[PBE0-D3(BJ) on r2SCAN+rVV10 geometries] amorphous phase of SiO2, one CH4 molecule, bottleneck geometry for a single cell: centre to nearest atom of the empty glass 2.02 Å, ring composition 8 Si and 8 O, shortest guest–glass separation H···O 2.14 Å (remark: not checked against measurements; a learned potential made the glass): barrier to permeation (highest point of the easiest path through the glass, relative to the free gas) = 1.43 eV, barrier to diffusion (highest point of the easiest path through the glass, relative to the lowest site) = 1.77 eV